Calculated properties

the reaction Ir(CH2CHCHCH2)(Cp)* → Ir(CH2CHCCH2)(Cp)* + H* on Ir(211) was studied in RPBE//rev-vdW-DF2 (remark: the barrier may be far too high, as the path may not begin at the reactant's lowest pose), where its activation barrier from the adsorbed reactant equals 0.27 eV and its energy of the transition state relative to the gas-phase reactant equals -1.57 eV.